Q: What does DD-RSH-CAM, with the vacuum from r2SCAN+rVV10 give for the CuNTeTh (102) surface [P4/nmm]?
A: The ionisation energy by DD-RSH-CAM is 4.48 eV and the electron affinity by DD-RSH-CAM is 2.46 eV.

Q: What does DD-RSH-CAM, with the vacuum from r2SCAN+rVV10 give for the ClOTl (001) surface [Pmmn]?
A: The ionisation energy by DD-RSH-CAM is 9.07 eV and the electron affinity by DD-RSH-CAM is 6.11 eV.

Task: estimate the DD-RSH-CAM, with the vacuum from r2SCAN+rVV10 result for the (001) facet of tetrarooseveltite (AsBiO4).
Answer: ionisation energy by DD-RSH-CAM 8.87 eV and electron affinity by DD-RSH-CAM 3.65 eV

Q: What does DD-RSH-CAM, with the vacuum from r2SCAN+rVV10 give for the AlGaS3 (0001) surface [R-3m]?
A: The ionisation energy by DD-RSH-CAM is 8.18 eV and the electron affinity by DD-RSH-CAM is 4.96 eV.